Calculations on K3Na6AsP2 in Immm with LDA (VWN) (remark: doubtful: it includes the strain energy of another functional's geometry) yield an enthalpy of mixing ΔH_mix from the Fm-3m end members KNa2P and KNa2As of 1.134 meV atom⁻¹.